First-principles data

Compound, Symmetry, Case, Theory, Remark, Result
CH3 adsorbed on Rh(111) precovered with 1.9 (MeCp) per nm², -, 1.57 nm² cell, rev-vdW-DF2, this method missed its lab check on clean surfaces, ΔE_ads (negative for stable adsorption) -1.99 eV
gaseous LaEt3⁻, -, "doublet, anion of: triethyllanthanum", ωB97X-D3(BJ), -, net atomic charge of lanthanum in the Hirshfeld scheme 0.19 e; Hirshfeld charge per ethyl ligand -0.39 e; Hirshfeld atomic spin population of lanthanum 0.91; Hirshfeld spin population on each ethyl ligand 0.03
C on O's site with added H near the interface of amorphous HfO2 on amorphous InGa3Zn2O8, -, 0.1 Å into the amorphous HfO2 from interface 1, HISS, one site in one model; one charge is only metastable; the glass itself may hold the carrier; includes a wider rearrangement of the stack; its depth differs with its charge; the same calculation in HSE06 missed its lab check, +5/+1 trap level above the valence band edge of amorphous InGa3Zn2O8 3.87 eV; +1/-1 trap level above the valence band edge of amorphous InGa3Zn2O8 4.36 eV
the reaction HfI* → Hf* + I* on Hf/N-terminated HfN(100), -, -, RPBE//rev-vdW-DF2, -, Ea from the adsorbed reactant 0.48 eV
clean Ge(001)-(2×1) surface, -, "neutral S atom on Ge's site, 1.28 nm² cell", r²SCAN+rVV10, this method missed its lab check; may include the trapping of the dopant's carrier, "segregation energy from the ninth to the top atomic layer, negative if favourable -2.95 eV; E_seg(9→2), negative = favourable -1.47 eV; layer-9-to-layer-3 segregation energy, inter-row position, negative values favour segregation -0.39 eV; energy change on moving the atom from the ninth to the third layer, beneath a dimer row -1.18 eV; segregation energy to the 6th atomic layer from the 9th (negative = energetically favored) -0.20 eV"
hexagonal lanthanum sesquioxide, No. 164, "substitutional Zr impurity at the La site neighboring the O self-interstitial, charge +2, spin 1/2, about C1 symmetry, nucleus: O with 4 La at 2.36 to 2.45 Å, 3.78 Å from the atom with the most spin", DFT-HSE06, -, ¹⁷O A-tensor eigenvalue of smallest magnitude 0.14 MHz; ¹⁷O principal hyperfine coupling constant (middle by magnitude) 0.21 MHz; principal component of A(¹⁷O) with the largest absolute value -11.2 MHz; A_iso^core(¹⁷O) 3.15 MHz
fluorinated m-HfO2(-111) at a coverage of 18.3 F atoms nm⁻², -, "surface Hf atom (bonded to 4 F and 4 O; 2.2 Å below the adsorbate-free surface's top heavy atom) beside intact adsorbed SiH3(NiPr2), coverage 0.76 per nm²", r²SCAN ΔSCF on r²SCAN+rVV10 geometries, "its lab check passed, but had no case like this; the surface is metastable, as it has a lower form; a bond of the surface opens; less sure, as electrons probably drifted into a level that the hole pulls down; less sure for a transition metal in a compound", ΔBE(Hf 4f7/2) vs. the substrate peak 0.81 eV; final-state term of ΔEB(Hf 4f7/2) relative to the substrate peak 0.15 eV
the aqueous cleavage of the Si-P bond of SiF3-PH2 (a cluster model of phosphorus-doped silicon) by water, -, "3 further explicit waters, in pure water, associative path", ωB97M-V/C-PCM//B3LYP-D4, this method missed its lab check, "Gibbs free energy of the first intermediate (adduct) relative to the separated reactants at 25 °C 19.8 kJ/mol; Gibbs free energy of the second intermediate (adduct) relative to the separated reactants at 25 °C 26.5 kJ/mol; relative free energy of TS3 (2 H transfers, 25 °C, isolated reactants = 0) 51.5 kJ/mol; relative Gibbs energy of intermediate 3 (adduct, 25 °C, separated reactants = 0) 13.0 kJ/mol; free energy of the adduct INT4 relative to the isolated reactants at 25 °C -30.8 kJ/mol; Gibbs energy of the fifth transition state relative to the separated reactants, Si-P breaks and H transfer, 25 °C -22.0 kJ/mol"